At the DFT-r2SCAN level, Cu1 Li1 O1 (I4/mmm) shows a Li root mean square displacement (1D RMSD) at 0 K of 0.082 Å, a Cu root mean square displacement (1D RMSD) at 0 K of 0.047 Å and an O root mean square displacement (1D RMSD) at 0 K of 0.055 Å. At the r2SCAN+rVV10 level, Ba2ScInS5 (Cmc21) shows a Ba root mean square displacement (1D RMSD) at 0 K of 0.039 Å, a Sc root mean square displacement (1D RMSD) at 0 K of 0.048 Å, an In root mean square displacement (1D RMSD) at 0 K of 0.041 Å and a S root mean square displacement (1D RMSD) at 0 K of 0.054 Å. According to DFT-r2SCAN, CCTO (CaCu3Ti4O12) has a Ca root mean square displacement (1D RMSD) at 0 K of 0.050 Å, a Cu root mean square displacement (1D RMSD) at 0 K of 0.039 Å, a Ti root mean square displacement (1D RMSD) at 0 K of 0.041 Å and an O root mean square displacement (1D RMSD) at 0 K of 0.053 Å. According to DFT-r2SCAN, ScCr6Ge6 (Amm2) has a Sc root mean square displacement (1D RMSD) at 0 K of 0.049 Å, a Cr root mean square displacement (1D RMSD) at 0 K of 0.041 Å and a Ge root mean square displacement (1D RMSD) at 0 K of 0.041 Å.